DFT results

[r²SCAN+rVV10] fluorinated (001) surface of monoclinic HfO2 with a bridging F coverage of 7.6 nm⁻², C atom (in C3H9Si; bonded to 3 H and Si; C-Si 1.87 Å) of reacted SiMe3Cl (split into C3H9Si (on O) and Cl (on Hf)), coverage 0.95 per nm² (remark: one of several forms of this termination; the surface is metastable, as it has a lower form; other products may be lower): minimum C–H bond length = 1.09 Å, length of the longest carbon–hydrogen bond = 1.10 Å, z coordinate relative to the highest non-hydrogen atom of the slab without adsorbate = 1.5 Å
[r²SCAN+rVV10] SiO2(101) (α-cristobalite, single SiOH: 4.9 nm⁻²), C atom (in C4H12NOSi; bonded to 3 H and N; one of 2 alike) of the adsorbed product of the step O-SiMe2(NMe2)* + N2O → O-SiMe(NMe2)(OMe)* + N2 (earlier: SiMe2(NMe2)2 binds at O-H and loses NMe2 as HNMe2), coverage 0.61 per nm² (remark: the product may have lower forms): minimum C–H bond length = 1.09 Å, length of the longest carbon–hydrogen bond = 1.10 Å, interatomic distance between bonded C and N atoms = 1.47 Å, z coordinate relative to the highest non-hydrogen atom of the slab without adsorbate = 1.7 Å
[r²SCAN+rVV10] NH2/NH-terminated β-Si3N4(0001) with 6.0 NH2 nm⁻² and 6.0 NH nm⁻², C atom (in C4H14HfN3; bonded to 3 H and N; one of 4 alike) of the adsorbed product of the step N-Hf(NMe2)3* + NH3 → N-Hf(NH2)(NMe2)2* + HNMe2 (earlier: Hf(NMe2)4 binds at N-H and loses NMe2 as HNMe2), coverage 0.67 per nm² (remark: the product may have lower forms): minimum C–H bond length = 1.09 Å, length of the longest carbon–hydrogen bond = 1.10 Å, interatomic distance between bonded C and N atoms = 1.45 Å, z coordinate relative to the highest non-hydrogen atom of the slab without adsorbate = 4.4 Å
[r²SCAN+rVV10] clean Ru(0001), C atom (in C4H10NSi; bonded to 2 H and C, and to 2 Ru of the surface) of reacted SiH3(NEt2) (split into C4H10NSi (on Ru) and 3 × H (on Ru)), coverage 0.99 per nm² (remark: other products may be lower): minimum C–H bond length = 1.10 Å, length of the longest carbon–hydrogen bond = 1.16 Å, d(C–C) = 1.52 Å, length of the shortest bond from carbon to surface ruthenium = 2.16 Å, longest C–Ru bond length to the surface = 2.36 Å, z coordinate relative to the highest non-hydrogen atom of the slab without adsorbate = 1.9 Å